First-principles data

Compound & Case & Functional & Remark & Result \\
\hline
non-crystalline HfO$_2$ with 6.7 surface OH groups per square nanometer & reaction O-H* + HfCl4 → O-HfCl3* + HCl at a full inhibitor layer of octylphosphonic acid (bound by OctPO3H2 + OH* → PC8H17O3* + H* + H2O; 5.0 per nm²), 1.19 nm² surface unit cell & r²SCAN+rVV10 & not checked against measurements; a surface atom is drawn up, over an unknown barrier; from a constrained structure, not a true saddle; one patch of a glass that a learned potential made; the reference layer relaxed to a lower form & energy of the transition state with respect to the separated reactants 4.94 eV; activation barrier from the adsorbed state 5.30 eV; transition-state destabilization by the inhibitor (positive if raised), inhibited minus uninhibited surface at their respective best sites 6.58 eV \\
non-crystalline SiO$_2$ with 4.1 surface OH groups per square nanometer & reaction O-[C5H10F3Si]* + MoO2Cl2 → O-MoOCl2(O[C5H10F3Si])* at a full inhibitor layer of (dimethylamino)dimethyl(3,3,3-trifluoropropyl)silane (bound by SiMe2(C2H4CF3)(NMe2) + H* → SiC5H10F3* + C2H7N; 2.1 per nm²), 1.45 nm² surface unit cell & HSE06-D3(BJ)//r²SCAN+rVV10 & not checked against measurements; an unconfirmed saddle; one patch of a glass that a learned potential made; the slab has a lower form & energy of the transition state with respect to the separated reactants 1.51 eV; activation barrier from the adsorbed state 2.06 eV \\
TiN(100) (clean surface) & reaction TiI4 → TiI3* + I* at a full inhibitor layer of butanethiol (bound by BuSH → C4H9S* + ½ H2; 5.6 per nm²), 1.78 nm² surface unit cell & rev-vdW-DF2//r²SCAN+rVV10 & not checked against measurements; from a constrained structure, not a true saddle; its electronic state is in doubt; the inhibitors move aside, over an unknown barrier; the reference layer relaxed to a lower form & energy of the transition state with respect to the separated reactants 3.34 eV; activation barrier from the adsorbed state 3.75 eV; transition-state destabilization by the inhibitor (positive if raised), inhibited minus uninhibited surface at their respective best sites 6.44 eV \\
bare Ru(0001) slab & reaction [C4H10O3Si]* + Ru(tmm)(CO)3 → [C4H10O3Si]Ru(tmm)(CO)2* + CO (Ru(tmm)(CO)3 = tricarbonyl(trimethylenemethane)ruthenium) at a full inhibitor layer of butyltrihydroxysilane (bound by Si(nBu)(OH)3 → SiC4H11O3* + ½ H2; 5.1 per nm²), less one molecule per cell,, 1.57 nm² surface unit cell & r²SCAN+rVV10 & not checked against measurements; the reference layer relaxed to a lower form & energy of the transition state with respect to the separated reactants 1.51 eV; activation barrier from the adsorbed state 2.07 eV; reaction energy from the separated reactants to the adsorbed products 1.32 eV; E(separated products) − E(separated reactants) 1.42 eV \\
bare W(110) & reaction SiH2(NEt2)2 → SiH2(NEt2)* + NEt2* (SiH2(NEt2)2 = bis(diethylamino)silane) at a full inhibitor layer of aniline (bound by aniline → C6H6N* + ½ H2; 2.7 per nm²), 1.48 nm² cell & r²SCAN+rVV10 & not checked against measurements; the inhibitors move aside, over an unknown barrier & energy of the transition state with respect to the separated reactants 1.34 eV; activation barrier from the adsorbed state 2.22 eV; transition-state destabilization by the inhibitor (positive if raised), inhibited minus uninhibited surface at their respective best sites 5.00 eV; reaction energy from the separated reactants to the adsorbed products 0.86 eV \\
bare Cu(111) slab & reaction Ru(chd)(CO)3 → Ru(CO)3* + chd* (Ru(chd)(CO)3 = tricarbonyl(1,3-cyclohexadiene)ruthenium) at a full inhibitor layer of pyridine (bound by pyridine → C5H4N* + ½ H2; 4.7 per nm²), less one molecule per cell,, 1.48 nm² surface unit cell & r²SCAN+rVV10 & not checked against measurements; from a constrained structure, not a true saddle; the inhibitors move aside, over an unknown barrier & energy of the transition state with respect to the separated reactants 1.85 eV; activation barrier from the adsorbed state 2.52 eV; transition-state destabilization by the inhibitor (positive if raised), inhibited minus uninhibited surface at their respective best sites 2.93 eV \\
bare Mo(110) & reaction [C6H13S]* + Mo(CO)6 → [C6H13S]Mo(CO)5* + CO at a full inhibitor layer of hexanethiol (bound by HexSH → C6H13S* + ½ H2; 5.9 per nm²), 1.54 nm² cell & r²SCAN+rVV10 & not checked against measurements; the top may be a constrained point on the way into the layer & energy of the transition state with respect to the separated reactants 5.48 eV \\